Simulation summary

Task: estimate the PBE result for Co3NiFe4 [Im-3m].
Answer: mean density of states in a window of roughly ±0.4 eV centred on E_F 0.917 states/eV per atom, spin polarization near the Fermi level -65.70 % and largest on-site spin moment 2.797 μB

Q: What does r2SCAN give for a Sn-on-Ta substitution (next to 2 As and 4 P) in Ta2AsP [Imm2] (1-in-18 replacement)?
A: The mean density of states in a window of roughly ±0.4 eV centred on E_F is 0.224 states/eV per atom.

Q: What does r2SCAN give for hcp elemental cadmium?
A: The mean density of states in a window of roughly ±0.4 eV centred on E_F is 0.214 states/eV per atom.

Task: estimate the LAK result for a neutral As vacancy (site 1 of 2) in Sn4As3 [R-3m] (28-atom cell).
Answer: mean density of states in a window of roughly ±0.4 eV centred on E_F 0.285 states/eV per atom

Task: estimate the SCAN result for BiSb3Te6 [Cm] (remark: doubtful: the average over energy may be far from the value at the Fermi level itself, and can even change the other way).
Answer: mean density of states in a window of roughly ±0.4 eV centred on E_F 0.084 states/eV per atom

Q: What does AM05 give for τ-Ti3Co20B6?
A: The mean density of states in a window of roughly ±0.4 eV centred on E_F is 1.132 states/eV per atom, the spin polarization near the Fermi level is -41.41 % and the largest on-site spin moment is 1.018 μB.

Task: estimate the WC result for neutral Ru on the Nb site in NbRu2Al [P4/mmm] (32-atom simulation cell).
Answer: mean density of states in a window of roughly ±0.4 eV centred on E_F 0.401 states/eV per atom

Q: What does PBE give for WMoSi4 [P21/m]?
A: The mean density of states in a window of roughly ±0.4 eV centred on E_F is 0.120 states/eV per atom.

Q: What does PBEsol give for a P-on-N substitution (next to 6 Nb) in TaNb3N4 [Cm] (1-in-12 replacement)?
A: The mean density of states in a window of roughly ±0.4 eV centred on E_F is 0.166 states/eV per atom.

Task: estimate the PBE result for YSb [Immm].
Answer: mean density of states in a window of roughly ±0.4 eV centred on E_F 0.166 states/eV per atom, Drude ħω_p (rms average over x, y and z) 2.520 eV and ρ × λ (directional average) 56.04 10⁻¹⁶ Ω m²

Q: What does r2SCAN give for a neutral Ga self-interstitial in niobium gallium carbide MAX phase [P63/mmc] (32-atom simulation cell)?
A: The mean density of states in a window of roughly ±0.4 eV centred on E_F is 0.388 states/eV per atom.

Q: What does r2SCAN give for cobalt ferrite [Fd-3m]?
A: The mean density of states in a window of roughly ±0.4 eV centred on E_F is 0.957 states/eV per atom, the spin polarization near the Fermi level is 12.99 % and the largest on-site spin moment is 2.990 μB.

Q: What does PBEsol give for a Bi-on-Sn substitution in Ti2HgSn [Pmmm] (dopant: Bi, 25%)?
A: The mean density of states in a window of roughly ±0.4 eV centred on E_F is 0.818 states/eV per atom.

Task: estimate the PBEsol result for a N-on-O substitution in CsOs2O6 [I41/amd] (1-in-24 replacement).
Answer: mean density of states in a window of roughly ±0.4 eV centred on E_F 0.523 states/eV per atom

Task: estimate the LAK result for Y3Sc3FeP2 [Amm2].
Answer: mean density of states in a window of roughly ±0.4 eV centred on E_F 0.891 states/eV per atom

Q: What does rev-vdW-DF2 give for Cd substituting for Bi in Laves phase CsBi2 [Fd-3m] (1 in 16) (remark: doubtful)?
A: The mean density of states in a window of roughly ±0.4 eV centred on E_F is 0.375 states/eV per atom.

Task: estimate the optB88-vdW result for an Al-on-Si substitution in Zr2Mo2C3Si [P63mc] (dopant: Al, 25%).
Answer: mean density of states in a window of roughly ±0.4 eV centred on E_F 0.373 states/eV per atom

Q: What does r²SCAN+SOC give for a neutral N vacancy (site 3 of 5) in Ga4Al2N5P [P3m1] (36-atom cell)?
A: The mean density of states in a window of roughly ±0.4 eV centred on E_F is 0.099 states/eV per atom.

Q: What does r2SCAN give for TiTaW2 [P-3m1]?
A: The mean density of states in a window of roughly ±0.4 eV centred on E_F is 0.976 states/eV per atom.

Task: estimate the PBEsol result for Ti2Ni2Cu2Al9 [P3m1].
Answer: mean density of states in a window of roughly ±0.4 eV centred on E_F 0.471 states/eV per atom

Task: estimate the r2SCAN result for Ti2GeSi3 [C222].
Answer: mean density of states in a window of roughly ±0.4 eV centred on E_F 0.340 states/eV per atom

Task: estimate the PBE result for a F-on-O substitution (next to 3 V) in Al3V3C4O4 [Pm] (dopant: F, 25%).
Answer: mean density of states in a window of roughly ±0.4 eV centred on E_F 0.309 states/eV per atom, spin polarization near the Fermi level 59.21 %, total magnetic moment per cell 3.17 μB and largest on-site spin moment 1.313 μB

Q: What does r2SCAN give for a neutral Ru vacancy in hcp Ru [P63/mmc] (36-atom cell)?
A: The mean density of states in a window of roughly ±0.4 eV centred on E_F is 0.826 states/eV per atom.

Task: estimate the PBE result for neutral Si on the Au site in CoAuSi4 [C2/m] ((10-10) biaxial strain ε = -0.8% (indexed on the ordered crystal's axes), 24 atoms per cell).
Answer: mean density of states in a window of roughly ±0.4 eV centred on E_F 0.330 states/eV per atom